When the (11-20) face of breithauptite (nickel monoantimonide) in No. 194 (thickness t = 5.9 Å) is calculated with r2SCAN, the work function is 4.64 eV.
We ran rev-vdW-DF2 on CaCl2 in R-3m and found that its lattice constant a is 4.103 Å, its lattice constant c is 16.88 Å, its density is 2.246 g/cm³, its mean distance to the nearest neighbour is 2.746 Å and its mean spacing of the layers is 5.628 Å. As measured, CaCl2 (Pnnm) has a density of 2.15 g/cm³ (given as specific gravity).
When the (110) surface of SiO2 in I-4 (18.8 Å film) is calculated with PBEsol (remark: doubtful: it includes the strain energy of another functional's geometry), the surface energy is 1.68 J/m². Experimentally, SiO2 (phase not stated) has a mean surface energy of 0.2577 J/m² (powder, filler surface in air, sum of dispersion and polar components, gravimetric wetting measurement).
When an atomically thin sheet of 2H-vanadium(IV) sulfide (thickness 1 layer) is calculated with LDA (remark: doubtful), the cleavage energy is 0.41 J/m².
We ran MACE-MPA-0 (machine-learned potential) on the (100) surface of HfTiO4 in P-421m (9.5 Å film) and found that its surface energy is 0.79 J/m².
When an atomically thin sheet of Bi$_{3}$SbSe$_{3}$Te$_{3}$ is calculated with revPBE (remark: doubtful), the electron affinity is 4.67 eV.
We ran rSCAN on In substituting for Si in Si4GeC3 in P-43m (1 in 16) (remark: doubtful: it includes the strain energy of another functional's geometry) and found that its substitution energy is 1.77 eV.
We ran PBE on the (001) face of AuSb$_{2}$ (gold diantimonide) in No. 205 (thickness t = 10.2 Å) and found that its surface energy is 0.30 J/m².